With r²SCAN+U, we obtain for Sn2CeTlBr8 (space group P2/m, No. 10) an other spins edge below the valence band top of 0.14 eV and an other spins edge above the conduction band bottom of 0.48 eV.
With r²SCAN+U, we obtain for VCaF6 (space group P-1, No. 2) an other spins edge below the valence band top of 2.72 eV and an other spins edge above the conduction band bottom of 0.73 eV.
With r2SCAN, we obtain for PuSc3Li4Se8 (space group R-3m, No. 166) an other spins edge below the valence band top of 0.95 eV and an other spins edge above the conduction band bottom of 0.10 eV.
Calculations on Zr4YO9 (space group P1, No. 1) with r2SCAN yield an other spins edge below the valence band top of 4.14 eV and an other spins edge above the conduction band bottom of 0.06 eV.
With r2SCAN, we obtain for NpPtBaO6 (space group P312, No. 149) an other spins edge below the valence band top of 0.01 eV and an other spins edge above the conduction band bottom of 0.09 eV.
Calculations on FeCo7Ca12O24 (space group P2, No. 3) with r²SCAN+U yield an other spins edge below the valence band top of 0.05 eV and an other spins edge above the conduction band bottom of 0.01 eV.
With r²SCAN+U, we obtain for CrPbNaF6 (space group P-31c, No. 163) an other spins edge below the valence band top of 1.06 eV and an other spins edge above the conduction band bottom of 0.81 eV.
Calculations on NpEu6O12 (space group R-3, No. 148) with r2SCAN yield an other spins edge below the valence band top of 1.16 eV and an other spins edge above the conduction band bottom of 1.62 eV.
Calculations on 2H-cesium nickel fluoride with r²SCAN+U yield an other spins edge below the valence band top of 0.12 eV and an other spins edge above the conduction band bottom of 0.70 eV.
Calculations on LiCrVP4O14 (space group P1, No. 1) with r²SCAN+U yield an other spins edge below the valence band top of 0.87 eV and an other spins edge above the conduction band bottom of 0.87 eV.
Calculations on V2O3F3 (space group P1) with r²SCAN+U yield an other spins edge below the valence band top of 1.53 eV and an other spins edge above the conduction band bottom of 0.13 eV.
With r²SCAN+U, we obtain for MoHfO4 (space group I41/amd, No. 141) an other spins edge below the valence band top of 0.42 eV and an other spins edge above the conduction band bottom of 0.48 eV.
Calculations on C6H20CuN10 (space group P-1, No. 2) with r²SCAN+rVV10 yield an other spins edge below the valence band top of 0.35 eV and an other spins edge above the conduction band bottom of 2.50 eV.
With r²SCAN+U, we obtain for ScCeRbCl6 (space group C2/c, No. 15) an other spins edge below the valence band top of 4.61 eV and an other spins edge above the conduction band bottom of 0.57 eV.
Calculations on MnNiRb2Cl6 (space group R-3m, No. 166) with r²SCAN+U+rVV10 yield an other spins edge below the valence band top of 0.47 eV and an other spins edge above the conduction band bottom of 2.05 eV.
With r²SCAN+U, we obtain for CrGaIn2O6 (space group R3, No. 146) an other spins edge below the valence band top of 1.00 eV and an other spins edge above the conduction band bottom of 0.09 eV.